{"formula": "(312)-oriented orthorhombic VSi₂ surface", "sg": "Ccce", "xc": "r2SCAN", "work function Φ [eV]": 4.44, "experiment": "VSi2 (P6222): work function 3.2 eV (298 K)"}
{"formula": "CaGdCoNi3", "sg": "R3m", "case": "(11-20) surface", "xc": "r2SCAN", "work function Φ [eV]": 3.20}
{"formula": "(111)-oriented orthorhombic NiAlSi surface", "sg": "Cmce", "case": "no spin", "xc": "r2SCAN", "work function Φ [eV]": 4.45}
{"formula": "(101̄0)-oriented trigonal LiNiGa surface", "sg": "P3̄m1", "case": "no spin", "xc": "r2SCAN", "work function Φ [eV]": 2.60}
{"formula": "(101̄7)-oriented rhombohedral NiZnAl₄ surface", "sg": "R3̄m", "case": "no spin", "xc": "PBEsol", "work function Φ [eV]": 4.36}
{"formula": "NiCu3", "sg": "Pm-3m", "case": "(221) surface, no spin", "xc": "r2SCAN", "work function Φ [eV]": 4.64}
{"formula": "Sc3Ru3RhSn", "sg": "R-3m", "case": "(01-12) surface", "xc": "r2SCAN", "work function Φ [eV]": 3.97}
{"formula": "(106)-oriented tetragonal Rb₂In₂Sb₂I surface", "sg": "I4/mmm", "xc": "PBEsol", "work function Φ [eV]": 3.55}
{"formula": "(331)-oriented cubic ordered ScCd₀.₅Zn₀.₅ surface", "sg": "Fm3̄m", "xc": "r2SCAN", "work function Φ [eV]": 3.63}
{"formula": "(101̄0)-oriented hexagonal Y₄AsSe₃ surface", "sg": "P6₃/mmc", "xc": "PBEsol", "work function Φ [eV]": 3.38}
{"formula": "(011̄5)-oriented rhombohedral MoB₂ surface", "sg": "R3̄m", "xc": "PBEsol", "work function Φ [eV]": 4.52}
{"formula": "Ti2VMo2C4", "sg": "P-3m1", "case": "(10-13) surface", "xc": "PBEsol", "work function Φ [eV]": 4.20}
{"formula": "(010)-oriented orthorhombic CsAu₂ surface", "sg": "Pmma", "xc": "r2SCAN+rVV10", "work function Φ [eV]": 2.87}
{"formula": "(0001)-oriented hexagonal SrNiH₃ surface", "sg": "P6₃/mmc", "case": "no spin", "xc": "r2SCAN", "work function Φ [eV]": 1.87}
{"formula": "(100)-oriented tetragonal Y₃S₄ surface", "sg": "I4/mmm", "xc": "r2SCAN", "work function Φ [eV]": 3.00}
{"formula": "(111)-oriented tetragonal Tc₅Si₃ surface", "sg": "I4/mcm", "xc": "r2SCAN", "work function Φ [eV]": 4.62}
{"formula": "(105)-oriented tetragonal Ti₂Ta surface", "sg": "I4/mmm", "xc": "LDA", "work function Φ [eV]": 4.12}
{"formula": "(101̄)-oriented monoclinic Ca₂PdSi surface", "sg": "P2₁/m", "xc": "r2SCAN", "work function Φ [eV]": 1.87}
{"formula": "TaSi2", "sg": "I4/mmm", "case": "(110) surface", "xc": "r2SCAN", "work function Φ [eV]": 4.01, "experiment": "TaSi2 (P6222): work function 4.71 eV (298 K)"}
{"formula": "(112)-oriented triclinic Pd₅Au₂O₈ surface", "sg": "P1̄", "xc": "r2SCAN", "work function Φ [eV]": 5.54}
{"formula": "(201)-oriented tetragonal BiInSe₂ surface", "sg": "P4/mmm", "xc": "r2SCAN+rVV10", "work function Φ [eV]": 4.36}
{"formula": "ReRuB2", "sg": "P-6m2", "case": "(11-22) surface", "xc": "r2SCAN", "work function Φ [eV]": 4.32}
{"formula": "(011̄2)-oriented trigonal Ti₂Nb₃Al surface", "sg": "P3̄m1", "xc": "r2SCAN", "work function Φ [eV]": 4.35}
{"formula": "(100)-oriented cubic Fe₃Si surface", "sg": "Pm3̄n", "xc": "r2SCAN", "work function Φ [eV]": 3.88}
{"formula": "PtAlO2", "sg": "R-3m", "case": "(01-12) surface", "xc": "r2SCAN", "work function Φ [eV]": 4.76}
{"formula": "(010)-oriented orthorhombic HfPo₂Te₃ surface", "sg": "Cmcm", "xc": "r2SCAN+rVV10", "work function Φ [eV]": 4.56}
{"formula": "LiCu2Zn2Al7", "sg": "P4/mmm", "case": "(106) surface", "xc": "r2SCAN", "work function Φ [eV]": 4.08}
{"formula": "ZrBeB", "sg": "P63/mmc", "case": "(11-24) surface", "xc": "r2SCAN", "work function Φ [eV]": 3.93}
{"formula": "(113)-oriented tetragonal FeCoNi₂ surface", "sg": "P4₂/mmc", "xc": "r2SCAN", "work function Φ [eV]": 4.67}
{"formula": "(201)-oriented cubic CuS₂ surface", "sg": "Pa3̄", "xc": "r2SCAN", "work function Φ [eV]": 5.36}
{"formula": "NaSc3S4", "sg": "R-3m", "case": "(01-18) surface", "xc": "PBEsol", "work function Φ [eV]": 3.15}
{"formula": "(112̄2)-oriented hexagonal LaSi₂ surface", "sg": "P6/mmm", "xc": "r2SCAN", "work function Φ [eV]": 3.55}